CsNbN2 in Pbca was studied in r²SCAN, where its volume per atom equals 21.2 Å^3/atom.